When NbGeAs (I4mm) is calculated with DFT (r2SCAN), the lowest zone-center optical phonon frequency (negative if imaginary) is 153.3 1/cm.
When MnPt5 (Cmmm) (+2% isotropic strain within the (010) plane) is calculated with DFT-PBEsol, the lowest zone-center optical phonon frequency (negative if imaginary) is 100.0 1/cm.
When ordered Ga0.5Al0.5P0.75Sb0.25 (R3m) (shear strain of +2.25% between the [0001] and [1-100] directions) is calculated with GFN1-xTB (tight binding), the lowest zone-center optical phonon frequency (negative if imaginary) is 27.35 1/cm.
When ordered ZnS0.4Se0.4Te0.2 (Imm2) is calculated with Stillinger-Weber (force field), the lowest zone-center optical phonon frequency (negative if imaginary) is 62.33 1/cm.
When ordered Cd0.125Hg0.375Zn0.5Se (P3m1) is calculated with DFT-PBEsol, the lowest zone-center optical phonon frequency (negative if imaginary) is 15.74 1/cm.
When ZrNbSb (I4/mmm) (-2% isotropic strain within the (100) plane) is calculated with DFT (r2SCAN), the lowest zone-center optical phonon frequency (negative if imaginary) is 84.39 1/cm.
We ran DFT (r2SCAN) on Hf2Ta3Pt (R-3m) (fixed Hf2V3Pt cell) and found that its lowest zone-center optical phonon frequency (negative if imaginary) is 101.5 1/cm.
When PbGeSiN4 (Imma) is calculated with DFT (r2SCAN), the lowest zone-center optical phonon frequency (negative if imaginary) is 38.64 1/cm and the mean κ_lat of the monoisotopic crystal at T = 300 K is 6.082 W/m·K.
We ran PET-OMat-S (machine-learned potential) on LaTaN2Se (P4mm) and found that its lowest zone-center optical phonon frequency (negative if imaginary) is 92.36 1/cm, its average lattice thermal conductivity at 300 K is 9.543 W/m·K, its lattice thermal conductivity κ⊥ (normal to c) at 300 K is 12.54 W/m·K, its phonon thermal conductivity along the c-axis at 300 K is 3.552 W/m·K and its mean κ_lat of the monoisotopic crystal at T = 300 K is 9.645 W/m·K.
When Ta3Sb2 (R-3m) (fixed Sc3Sb2 cell) is calculated with MACE-MPA-0 (machine-learned potential), the lowest zone-center optical phonon frequency (negative if imaginary) is -36.70 1/cm.
We ran SevenNet-l3i5 (machine-learned potential) on MgCu2Zn2O5 (R3m) and found that its lowest zone-center optical phonon frequency (negative if imaginary) is 41.84 1/cm.
When BaGeN2 (P4/nmm) is calculated with DFT (r2SCAN), the lowest zone-center optical phonon frequency (negative if imaginary) is 73.94 1/cm.
When RbHS (Cmcm) (at 3 gigapascals) is calculated with DFT-PBEsol, the lowest zone-center optical phonon frequency (negative if imaginary) is 55.28 1/cm, the mean high-frequency relative permittivity is 3.405 and the n∞ (orientational average) is 1.845.
When LaIr2B2N (I4/mmm) (+1.6% uniaxial strain along [001], other dimensions held) is calculated with HSE03, the lowest zone-center optical phonon frequency (negative if imaginary) is 100.1 1/cm.
When V3N (P6_322) (fixed Co3N cell) is calculated with MACE-MPA-0 (machine-learned potential), the lowest zone-center optical phonon frequency (negative if imaginary) is 19.82 1/cm.
We ran hybrid DFT (HSE06) on ordered Mg0.25Zn0.75Se0.5Te0.5 (P3m1) and found that its lowest zone-center optical phonon frequency (negative if imaginary) is 32.12 1/cm.
We ran N12 on RbYRuH6 (F-43m) (fixed KYRuH6 cell) and found that its lowest zone-center optical phonon frequency (negative if imaginary) is 102.8 1/cm, its mean high-frequency relative permittivity is 5.546, its n∞ (orientational average) is 2.355 and its linear birefringence (e-ray index minus o-ray index) is 0.000.
We ran MACE-MPA-0 (machine-learned potential) on ScSi2 (P6/mmm) (fixed YSi2 cell) and found that its lowest zone-center optical phonon frequency (negative if imaginary) is -35.72 1/cm.
When AuAgSn (P4/nmm) is calculated with DFT-PBEsol, the lowest zone-center optical phonon frequency (negative if imaginary) is 41.93 1/cm, the ρab (phonon-limited, 300 K) is 9.696 μΩ·cm, the phonon-limited resistivity along the c axis at 300 K is 12.21 μΩ·cm, the electron-phonon coupling strength λ is 0.494 and the electron mean free path at 300 K is 10.02 nm.
When Ba2GaO3Br (P4/nmm) is calculated with r2SCAN+D3(BJ), the lowest zone-center optical phonon frequency (negative if imaginary) is 37.46 1/cm, the mean high-frequency relative permittivity is 4.034, the n∞ (orientational average) is 2.009 and the linear birefringence (e-ray index minus o-ray index) is -0.058.
We ran HSE12s on SrPbP (P4/nmm) and found that its lowest zone-center optical phonon frequency (negative if imaginary) is 42.83 1/cm.
We ran DFT (r2SCAN) on CdBiSbTe (R3m) and found that its lowest zone-center optical phonon frequency (negative if imaginary) is 17.39 1/cm.
We ran PET-OMat-S+D3(BJ) (machine-learned potential) on HfSn4S6Se4 (P3m1) (-1.5% isotropic strain within the (0001) plane) and found that its lowest zone-center optical phonon frequency (negative if imaginary) is 13.86 1/cm.
We ran DFT (r2SCAN) on ordered SnS0.2Te0.8 (R-3m) and found that its lowest zone-center optical phonon frequency (negative if imaginary) is -68.10 1/cm.